Computed values

Within HISS, an O vacancy near the interface of orthorhombic HfO2(100) on amorphous Al2O3 (0.7 Å into the amorphous Al2O3 from interface 1, total charge +1, reaction: H in the O vacancy → the vacancy + H on a nearby anion) (remark: one path at one site in one model; an end point may not be fully relaxed; the path dips below its end; the products have a lower arrangement; not checked against measurements) is found to have a reverse barrier of 0.07 eV and a reaction energy (negative = exothermic) of 3.72 eV.
the reaction ZrCp2Cl* → ZrCp2* + Cl* on Al-terminated D023-ZrAl3(110) was studied in r2SCAN+rVV10//rev-vdW-DF2 (remark: this method puts whole depositions too far uphill), where its ΔEr (each adsorbed species calculated separately) equals 0.05 eV.
The band of the antisymmetric Hf-O stretch of O bonded to two Hf (one mode per cell) at the reacting site before the step (O)2HfCl2* + H2O → (O)2HfCl(OH)* + HCl (earlier: HfCl4 binds at O-H and loses Cl as HCl, then the grafted group loses Cl as HCl to another O-H) on hydroxylated (-111)-oriented monoclinic HfO2 surface with 2.3 × 10¹⁴ terminal and 2.3 × 10¹⁴ bridging OH per cm² (cell area 1.3 nm²) was studied in DFT (PBEsol), where its mean internuclear distance r of the bonds taking part in the stretch equals 1.920 Å.
An O atom (bonded to 2 In and 1 Ga; 2.91 Å from the defect) at an O vacancy (charge 0; the missing O was bonded to 1 In and 2 Ga; nearest metals Ga at 1.4 Å, Ga at 1.5 Å, In at 3.3 Å, In at 3.4 Å and Ga at 3.5 Å) in amorphous indium gallium zinc oxide with an atomic ratio of In:Ga:Zn = 1:2:1 was studied in LAK on r2SCAN geometries (remark: such values missed their lab check; a learned potential made the glass; includes a lasting rearrangement of the glass), where its ¹⁷O quadrupole coupling constant (C_Q) equals 5.52 MHz.
Within ωB97X-D3(BJ), the TS of the ligand exchange SnH3(CH3)(g) + SiH4(g) → SnH4(g) + SiH3CH3(g) (singlet pathway) is found to have a d(Sn–C) of the breaking bond of 2.37 Å, a Mayer bond order of the breaking Sn–C bond of 0.49, a d(Si–H) of the breaking bond of 1.65 Å, a Mayer bond order of the breaking Si–H bond of 0.55, a Sn-H distance (forming bond) of 2.02 Å and a Mayer bond order of the forming Sn-H bond of 0.31.
Within DFT (r2SCAN), a Ge dangling bond (backed by two Si and one Ge) with added NH2 near the interface of SiO2 on relaxed Si0.5Ge0.5(001) (depth in Si0.5Ge0.5 = 0.9 Å, relative to interface 1) (remark: one site in one model; shallow levels aren't counted; a lower structure may be missing) is found to have a stable charge state for EF from EV to EC in Si0.5Ge0.5 of 0.00 e.
Mg/Hf co-substituted wurtzite-type AlN with cation fractions x_Mg = 25% and x_Hf = 25% and the dopants segregated into completely filled [0001] columns (Al24Mg12Hf12N48 supercell, zero stress) was studied in r2SCAN+rVV10, where its mean Z*⊥(Al), perpendicular to c equals 2.64 e, its average Born effective charge of Al, ∥ c equals 2.72 e, its mean Z*⊥(Mg), perpendicular to c equals 1.89 e, its average Born effective charge of Mg, ∥ c equals 2.15 e, its mean Z*⊥(Hf), perpendicular to c equals 3.50 e and its average Born effective charge of Hf, ∥ c equals 4.32 e.
An ordered alloy with Hf on 1 of 16 Ru sites in Ru (P63/mmc) (neutral Ru15Hf cell of symmetry P-6m2, in tension along [0001], other stresses relaxed) was studied in RPBE (remark: not checked against measurements; earlier instabilities weren't tested; the pure host has one before its peak), where its tensile σ_ideal (first true-stress peak) equals 30.5 GPa, its ε_eng at peak tensile stress equals 12.5 % and its change in ideal tensile strength relative to the pure host equals -23.4 %.
Ca-doped antipolar o-ZrO2 (Pbca), Ca on 3.12% of cation sites, 1.56% compensating and 3.12% uncompensated V_O as fractions of O sites (cell and ions relaxed to zero stress, single Zr31CaO61 SQS cell) was studied in r2SCAN+rVV10 (remark: not checked against measurements), where its relative energy with respect to the ferroelectric Pca2_1 phase equals -11.3 meV per formula unit.
Within transition-state theory on RPBE with PBEsol's prefactor, a single Au adatom on Rh(111) under 1.5% of biaxial tension (remark: not checked against measurements; only a scale, as the barrier is under 3 kT) is found to have a hopping rate per path in the easiest direction at 250 °C of 9.8e+10 s⁻¹ and a hopping rate per path in the easiest direction at 400 °C of 1.7e+11 s⁻¹.
Within harmonic transition-state theory on optB88-vdW//rev-vdW-DF2, adsorbed CH2C(C)CH splitting into adsorbed CH2CC and CH on the η2-CuAl(001) slab (Al/Cu-terminated, axes b < c < a) (remark: the same calculation in rev-vdW-DF2 missed its lab check on barriers) is found to have a base-10 logarithm of the forward reaction rate constant in s⁻¹ at 200 °C of -1.6, a base-10 logarithm of the forward reaction rate constant in s⁻¹ at 300 °C of 1.0, a base-10 logarithm of the forward reaction rate constant in s⁻¹ at 400 °C of 2.8 and a log10(k_rev/s⁻¹) at 300 °C, per site at unit coverages of -0.9.
Within r2SCAN on HSE06 geometries, Ge on Al's site next to Zr on Al's site in wurtzite AlN (P63mc) (charge -1, spin 1/2, about Cs symmetry, nucleus: N with 3 Al at 1.85 to 1.89 Å and 1 Zr at 2.14 Å, 2.14 Å from the atom with the most spin, mean of 2 alike) (remark: in a test radical the isotropic part was over 25% off the all-electron value) is found to have a ¹⁴N Fermi contact hyperfine constant of 2.23 MHz and a nitrogen-14 anisotropic hyperfine parameter (A∥ − a)/2 of 1.51 MHz.
Within DFT (r2SCAN), C on Si's site near the interface of nitrided SiO2 on the polar faces of 4H-SiC (nitrided SiO2/4H-SiC(000-1) interface 2 (C face), 1.9 Å into the a-SiO2, site coordinated by 4 O) (remark: one site in one model; one charge is only metastable; the same calculation in HSE06 missed its lab check) is found to have an Et − Ev (+2/+1), 4H-SiC of -0.16 eV.
Te-doped Si3Ge (P-4m2, 0.521% of Si sites substituted, 1.9×10²⁰ cm⁻³) (long-range-ordered alloy, q = 0 dopant with periodic images, nearest neighbors 2 Si and 2 Ge, r2SCAN lattice of the undoped host, site point group mm2, no SOC) was studied in LAK on r2SCAN geometries (remark: not checked against measurements; another form is close in energy, and other methods may prefer it), where its energy of the conduction valley at 0.33 along Γ→Z above the CBM, undoped host equals 0.156 eV and its change on doping in the energy of the conduction valley at 0.33 of the way from Γ to Z relative to the band edge equals 0.002 eV.
SiC (polytype 3C, space group F-43m, dopant Mg, C-site dopant occupancy 6.25%, concentration 3.0×10²¹ cm⁻³) (periodic doping, neutral charge state, lattice vectors held at pristine r2SCAN values, 3m symmetry at the dopant, SOC off) was studied in DFT (r2SCAN) (remark: not checked against measurements; another form is close in energy, and other methods may prefer it), where its computed centre of gravity of the impurity band in the band gap above the top of the valence band equals 1.52 eV, its computed E_bottom(in-gap impurity band) − EV equals 1.23 eV, its computed upper edge of the dopant-induced band in the gap with respect to the valence-band maximum equals 1.85 eV, its proportion of in-gap impurity band states occupied by electrons equals 100 %, its Mg-projected weight of the in-gap impurity band equals 4 % and its in-gap IB weight on the NN atoms of Mg equals 40 %.
the gas-phase insertion Pt(CH3)2(CO)2 + SiCl2 → Pt(SiCl2CH3)(CH3)(CO)2 was studied in transition-state theory with Eckart tunneling on ωB97M-V//ωB97X-D3(BJ) (remark: this method missed its lab check on rates; overstated, as the saddle lies below the reactants; may be far slower at low pressure), where its log10(k∞/cm³ molecule⁻¹ s⁻¹) at 100 °C equals -15.4, its log10(k∞/cm³ molecule⁻¹ s⁻¹) at 200 °C equals -15.4, its log10(k∞/cm³ molecule⁻¹ s⁻¹) at 300 °C equals -15.4 and its log10(k∞/cm³ molecule⁻¹ s⁻¹) at 400 °C equals -15.4.
Within r2SCAN with a full core hole, an O atom (neighbours In at 2.09 Å (which has 6 O), In at 2.10 Å (5 O), In at 2.29 Å (6 O), In at 2.29 Å (5 O)) in amorphous indium gallium zinc oxide with an atomic ratio of In:Ga:Zn = 3:1:1 (no defects, quench #8, broadening = 1 eV, energy calibrated to expt. ZnO peak) (remark: such values missed their lab check; a learned potential made the glass) is found to have an O K-edge onset energy (σ = 0.25 Mb) of 531.50 eV, an E_centroid (O K-edge XAS, 528–548 eV) of 538.28 eV, a 1st peak energy in O K-XANES (of 3 peaks) of 533.3 eV, an absorption peak position E_peak at the O K edge (peak 2 of 3) of 537.9 eV and an O K-edge absorption peak energy (3rd of 3 peaks) of 544.3 eV.
A Cd–P defect pair (Cd_Ga–P_N) in GaN (lowest-energy configuration for each charge state) was studied in hybrid DFT (HSE06) (remark: the pair may not be bound; not checked against measurements), where its charge-state -1 relaxation volume, Fermi level pinned to the valence band edge equals 22.3 Å^3, its V_rel (q = -1, EF = CBM) equals 16.2 Å^3, its gradient of formation energy against tensile biaxial strain, (001) plane, charge -1, p-type limit (EF at VBM) equals -438 meV/% and its formation energy strain slope, uniaxial tension ∥ [100], q = -1, EF − E_VBM = 0 equals -149 meV/%.
Within LAK on r2SCAN geometries, an O atom (bonded to 3 Ga; 2.29 Å from the defect) at interstitial H (charge +1; as a hydroxyl; nearest metals Ga at 2.4 Å, Ga at 2.4 Å, Ga at 2.8 Å, Zn at 2.9 Å and Ga at 3.0 Å) in amorphous In-Ga-Zn oxide (In:Ga:Zn = 1:4:1) (remark: such values missed their lab check; a learned potential made the glass) is found to have a ¹⁷O quadrupole coupling constant (C_Q) of 4.64 MHz.
Within hybrid DFT (HSE06), a F–F defect pair (F_i–F_i) in InGaZnO4 (P2/m, #10) (no cation disorder, net spin moment 1 μB in charge state -1 and 0 μB in charge state -2, charge state -2 being a metastable configuration) (remark: one charge is never the lowest (negative U); such energies were too low in their lab check) is found to have a vertical optical ionization energy, electron to the conduction band, initial charge state -2 of 2.23 eV and a vertical PL energy, valence band hole captured by the defect at q = -2 of 0.79 eV.
Within PBEsol ΔSCF on r2SCAN+rVV10 geometries, an O atom (bonded to C and Ti, and to Al of the surface; one of 3 alike) of intact adsorbed Ti(OMe)4 on bare (0001) surface of α-Al2O3 (at a coverage of 0.73/nm²) (remark: its lab check passed, but had no case like this) is found to have a binding energy Eb of the oxygen 1s level with respect to the vacuum level of the surface without adsorbates (calibrated to one measured line) of 537.58 eV and an O 1s binding energy shift relative to the substrate peak of 2.12 eV.
An In atom (neighbours O at 2.07, 2.09, 2.19, 2.20 and 2.21 Å; nearest metal Ga at 3.22 Å; 1.98 Å from the defect) at an O vacancy (charge +2; the missing O was bonded to 1 In and 2 Ga; nearest metals Ga at 2.0 Å, In at 2.0 Å, Ga at 3.0 Å, Ga at 3.1 Å and Ga at 3.5 Å) in amorphous In-Ga-Zn oxide (In:Ga:Zn = 2:3:1) was studied in LAK on r2SCAN geometries (remark: such values missed their lab check, which had only other elements; a learned potential made the glass), where its C_Q(¹¹⁵In) equals 178 MHz and its quadrupolar asymmetry parameter ηQ equals 0.75.
near-interfacial V_O in an amorphous La2O3/SiO2 bilayer, both layers amorphous (0.3 Å into the amorphous SiO2 from interface 1, total charge 0, reaction: the O vacancy + H2 → 2 H on its cations) was studied in r2SCAN + harmonic transition-state theory (remark: one path at one site in one model; the H2 is bound to the site; only H's modes are counted, with one too many at the saddle; no tunnelling; not checked against measurements), where its kr,H/kr,D at 125 °C equals 0.9 and its kr,H/kr,D at 400 °C equals 0.9.
Within ωB97M-V//ωB97X-D3(BJ), the gas-phase dissociative electron attachment e⁻ + Se(NEt2)(OH) → Se(NEt2)⁻ + OH (remark: not checked against measurements) is found to have a 0 K thermochemical limit for the reaction of 1.08 eV.